Zr4Mo3Re3Tc2 [P-6m2], spin-orbit: if heavy; the Boltzmann equation for a metal (r2SCAN, scaled by Ziman's formula, with PBEsol's spin-orbit correction); phonon-limited resistivity at 77 K by Ziman's formula in r2SCAN, with any correction for spin-orbit coupling 16.68 μΩ cm
W₃MoSe₈ [P6̄m2, #187]; r2SCAN, of the electrons alone, at long wavelengths; birefringence 1.310; refractive index 3.465
Ba₆N₂Se₃ [R3̄c, #167]; HSE06; formation energy -1.45 eV per atom
ZnCo2O4 [Fd-3m], (311) surface, no spin; r2SCAN; surface energy 2.26 J/m²
ditantalum nitride [P4₂/mnm, #136]; r2SCAN; magnetic moment 0.00 μB per atom
AcAlO3 [Pm-3m]; r2SCAN, harmonic; lowest optical phonon at Γ (negative if imaginary) by r2SCAN 179 cm⁻¹; highest phonon at Γ without the LO shift by r2SCAN 591 cm⁻¹; lowest phonon among the waves that double the cell (negative if imaginary) by r2SCAN 84 cm⁻¹; most imaginary phonon (negative, or 0 if there is none) by r2SCAN 0 cm⁻¹; top of the phonon spectrum by r2SCAN 727 cm⁻¹; mean phonon frequency by r2SCAN 359 cm⁻¹
Ba₂La₂Nd₂Mg₃HfTa₂O₁₈ [P2₁/c, #14]; HSE06 (remark: 4f levels left out); calculated least direct gap 5.75 eV
Ge₃P₄ [P4̄3m, #215]; r2SCAN; density 3.98 g/cm³; energy above competing phases 45 meV/atom; cohesive energy 3.57 eV/atom